DFT results

Formula; Case; Method; Remark; Result
reaction HI* + O* → OH* + I* on Si-terminated MnP-type RhSi(011) (axes b < a < c); -; rev-vdW-DF2; not checked against measurements; reaction energy with each species adsorbed separately -2.34 eV
OH-terminated amorphous HfO2 (6.7 OH nm⁻²); reaction O-H* + ZrCp(NMe2)3 → O-Zr(C5H5)(NMe2)2* + HNMe2 (ZrCp(NMe2)3 = (cyclopentadienyl)tris(dimethylamido)zirconium), 1.19 nm² supercell; HSE06-D3(BJ)//r²SCAN+rVV10; "not checked against measurements; one patch of a glass that a learned potential made"; "adsorbed-product state energy with respect to the isolated reactants -1.62 eV; reaction energy from the separated reactants to the separated products -1.24 eV; net reaction energy with reactants and products at infinite separation and the surface annealed -1.37 eV; desorption energy of the gaseous by-product 0.38 eV"
the reaction CH2NH2* → CHNH2* + H* on Ru(0001); -; optB88-vdW//rev-vdW-DF2; not checked against measurements; reaction energy with each species adsorbed separately -0.20 eV
elementary step Mo(CH2CHCHCH2)2(CH2CHCCH2)* + * → Mo(CH2CHCHCH2)2* + CH2CHCCH2* on Mo(110); -; optB88-vdW//rev-vdW-DF2; this method puts whole depositions too far uphill; reaction energy with each species adsorbed separately -0.93 eV
OH-terminated amorphous SiO2 (4.1 OH nm⁻²); "reaction O-H* + HfCp2Me2 → O-Hf(C5H5)2Me* + CH4 (HfCp2Me2 = bis(cyclopentadienyl)dimethylhafnium) at a full inhibitor layer of butylphosphonic acid (bound by BuPO3H2 + OH* → PC4H10O3* + H2O; 3.4 per nm²), less one molecule per cell,, 1.45 nm² supercell"; ωB97M-V//r²SCAN+rVV10; "not checked against measurements; a spectator ligand has slipped on or left its metal; one patch of a glass that a learned potential made; the slab has a lower form"; "adsorbed-product state energy with respect to the isolated reactants -1.02 eV; reaction energy from the separated reactants to the separated products -1.30 eV"
TiN(100) (clean surface); "reaction MoO2Br2 → MoO2Br* + Br* at a full inhibitor layer of acetylacetone (enol) (bound by Hacac → C5H7O2* + ½ H2; 3.4 per nm²), 1.78 nm² supercell"; optB88-vdW//r²SCAN+rVV10; not checked against measurements; adsorbed-product state energy with respect to the isolated reactants -0.58 eV
bare W(110) surface; "reaction Mo(NtBu)2(NMe2)2 → Mo(NtBu)(NMe2)2* + NtBu* (Mo(NtBu)2(NMe2)2 = bis(tert-butylimido)bis(dimethylamido)molybdenum) at a full inhibitor layer of butanethiol (bound by BuSH → C4H9* + S* + ½ H2; 2.7 per nm²), 1.48 nm² supercell"; optB88-vdW//r²SCAN+rVV10; "not checked against measurements; the inhibitors move aside, over an unknown barrier"; adsorbed-product state energy with respect to the isolated reactants 0.68 eV
H-terminated Si(111) with one H per top-layer Si atom; etch step F2(g) → F (on a further H) + F (on a further Si), with the surface's Si-H parted, which frees HF (the first reaction of F2 near the Si-H end group's bond of (*Si)3SiH), 1.15 nm² surface cell; ωB97M-V//r²SCAN+rVV10; not checked against measurements; energy change from the separated reactants to the product -6.83 eV